We ran GAM on the (10-10) Sn4CuAuNi2 surface (space group #164) (3.5 Å thick film) and found that its near-Fermi-level density of states (DOS, window half-width ≈ 0.2 eV) is 0.635 states/eV per atom.